Formula	Space group	Case	Functional	Remark	Result
cubic zirconium(IV) carbide (ZrC)	Fm3̄m	Sb(Zr)	optB86b-vdW on r²SCAN geometries	not checked against measurements	defect formation energy of dissolved Sb, chemical potentials fixed by bulk Sb and bulk Zr 6.58 eV
conversion of adsorbed N₂H₄ to 2 NH₂ adsorbates on acac/Ir(111) at a surface ligand density of 1.9 nm⁻²	-	1.61 nm² cell, acac: acetylacetonate	optB88-vdW//rev-vdW-DF2	the same calculation in rev-vdW-DF2 missed its lab check on clean surfaces' barriers; the clean surface's cell may differ in width	difference in gas-referenced transition-state energy between the covered and clean surfaces (covered − clean) 0.04 eV
hexagonal hafnium diboride (HfB₂)	P6/mmm	K(Hf), rich limits set by the pure elements or spontaneous vacancies, ignoring other compounds	r²SCAN	not checked against measurements; may not be converged with the cell's size	K impurity formation energy in the Hf-rich limit, referenced to bulk K 7.26 eV; K impurity formation energy in the B-rich limit, referenced to bulk K 4.05 eV
near-interfacial C atom occupying one Si site in a stack of SiO₂ on the polar planes of 4H-SiC	-	2.3 Å into the amorphous SiO2 from interface 2, the C face, (000-1), of 4H-SiC against SiO2, at a site bonded to 4 O	r²SCAN	one site in one model; a metastable level in HSE06; includes a wider rearrangement of the stack; involves a charge that breaks a bond of the interface's own; not converged with the cell's size; the same calculation in HSE06 missed its lab check	0/-1 trap level above the valence band edge of 4H-SiC 2.25 eV; -1/-2 trap level above the valence band edge of 4H-SiC 2.12 eV
Re at the bcc W Σ5 (210)[001] symmetric tilt GB	-	one solute atom per 0.90 nm²	GGA-PBEsol	only its sign in r2SCAN was checked against measurements	solute-induced change in the work of separation per solute atom in the Rice-Wang model, lowest-energy site on either fracture surface (negative = embrittling) 0.14 eV
hexagonal gallium mononitride	-	nearest-neighbor S(N)–Fe(Ga) pair, charge 0, spin 2, about Cs symmetry, nucleus: Ga with 4 N at 1.95 to 1.96 Å, 4.76 Å from the atom with the most spin	DD-PBE0 on HSE06 geometries	the isotropic part lacks core polarization	isotropic hf interaction constant a of ⁶⁹Ga 10.4 MHz; b(⁶⁹Ga) (axial hf term, A∥ = a + 2b) 0.86 MHz
initially clean Si(111)-(2×2) adatom–rest-atom surface after adsorption of 7.8 Br atoms per nm²	-	reaction Br(g) → Br(surface), 1.53 nm² cell	r²SCAN+rVV10	this method missed its lab check on metals; a rebuilt layer, which a real surface needn't reach	integral reaction energy at this coverage, averaged from zero coverage -3.51 eV
the aqueous cleavage of the Si-N bond of Si(NHSiH3)2(NH2)-NH2 (a cluster model of silicon nitride) by H3PO4	-	3 further explicit waters, etchant at 1 mol/L, associative path	PBE0-D3(BJ)/SMD//B3LYP-D4	this method missed its lab check	free energy of intermediate 1 (adduct) at 25 °C with respect to the separated reactants -38.6 kJ mol⁻¹; ΔG‡ of TS2 (2 H transfers) measured from the separated reactants at 25 °C -37.7 kJ mol⁻¹; Gibbs free energy of the second intermediate (adduct) relative to the separated reactants at 25 °C -54.3 kJ mol⁻¹; G(TS3, Si-N breaking) − ΣG(isolated reactants) at 25 °C -35.5 kJ mol⁻¹
Ge(111), with one F on each top Ge atom	-	etch step (*Ge)GeF3 + HCl(g) → *GeH + GeClF3(g) (HCl breaking the last Ge-Ge back bond; once the site has reacted with 2 F2), 1.25 nm² cell	r²SCAN+rVV10	an adsorbed atom starts beneath the surface	zero-point energy contribution to the adsorption energy prior to reaction 0.06 eV
hydroxylated m-HfO₂(1̄11) surface (OH coverage: 2.3 nm⁻² terminal, 2.3 nm⁻² bridging)	-	band of the bend of OH bonded to Hf and Ru (mixed with the antisymmetric Ru-C stretch of CH bonded to two C and Ru; the lower in wavenumber of 2 such; one mode per cell) at the reacting site after the step O-H* + Ru(EtCp)(dmpd) → O-Ru(EtCp)* + Hdmpd (dmpd = 2,4-dimethylpentadienyl), 1.3 nm² cell	GGA-PBEsol	such values missed their lab check in r2SCAN+rVV10; the product may have lower forms	ν̃_harm 384 cm-1
amorphous indium-gallium oxide (1:5 In:Ga)	-	In atom (bonded to 5 O and 1 H; to 5 O without the defect; 1.99 Å from the defect) at an O vacancy holding two H (charge 0; as two H on metals; the missing O was bonded to 1 In and 2 Ga; nearest metals Ga at 2.0 Å, In at 2.0 Å, Ga at 2.4 Å, Ga at 3.0 Å and Ga at 3.2 Å)	r²SCAN	such values missed their lab check, which had only other elements; a learned potential made the glass	QCC C_Q for In-115 183 MHz; ηQ 0.46
V_O defect in the vicinity of the interface between a-Al₂O₃ and the (112̄0) surface of ZnO	-	0.5 Å into the amorphous Al2O3 from interface 1, at a site bonded to 2 Al + 1 Zn	HISS	one site in one model; shallow levels aren't counted; a lower structure may be missing	stable charge state q for EF anywhere in the ZnO band gap 2 e
α-cristobalite SiO₂(101) slab bearing 4.9 single silanols (≡Si-OH) per square nanometer of surface	-	band of the Si-O stretch of OH bonded to Si (mixed with the bend of OH bonded to Si; motion of the slab's own bonds; 6 modes per cell) at the reacting site before the step O-H* + SiMe3(NMe2) → O-SiMe3* + HNMe2, 1.6 nm² cell	r²SCAN+rVV10	-	mean internuclear distance r of the bonds taking part in the stretch 1.630 Å; bond-parallel Cartesian force constant k∥ between the two bonded atoms 26.3 eV/Å²; contribution of the assigned motion to the band 54 %
gas-phase reaction NbF₅ + CH₃SH → Nb(CH₃S)F₄ + HF	-	-	ωB97X-D3(BJ)	-	r(Nb–F) of the reacting bond in the first reactant 1.87 Å; Mayer bond index for the Nb-F bond that reacts in the first reactant 0.93; q_Hirshfeld(Nb) in the first reactant 1.16 e; length of the reacting H–S bond in the second reactant 1.34 Å; second-reactant Mayer bond order for the H–S bond that undergoes reaction 0.98
zinc-blende gallium monoarsenide	-	nearest-neighbor Hᵢ–As(Ga) pair, charge +1, C3v symmetry, local vibrational mode: the highest of 2, mainly a stretch of As-H	RPBE at r²SCAN's lattice	-	harmonic vibrational frequency (64-site supercell, single k-point) 1936 cm-1
hydroxylated α-Al₂O₃(0001), with 15.3 bridging OH per nm²	-	reaction O-H* + P(NMe2)3 → O-P(NMe2)2* + HNMe2 (first ligand exchange), 1.37 nm² cell	HSE06-D3(BJ)//r²SCAN+rVV10	-	slab ε_LUMO referenced to the vacuum level (after the step, any evolved gas removed) -0.79 eV